First-principles data

Crystal	System	Functional	Remark	Equivalent single-line IR intensity of the bleach (peak-height basis, per cell) [km/mol]
α-cristobalite SiO2(101) surface with 4.9 single silanol groups per nm²	loss peak (mostly the antisymmetric deformation of CH3 bonded to Si) in the infrared difference spectrum (after less before, reacting groups only, field normal to the surface, 20 cm-1 line width) of the step O-SiMe3* + SiCl4 → O-SiCl3* + SiMe3Cl (earlier: SiMe3(NMe2) binds at O-H and loses NMe2 as HNMe2), 1.6 nm² cell	r2SCAN+rVV10	not checked against measurements; the product may have lower forms	7.2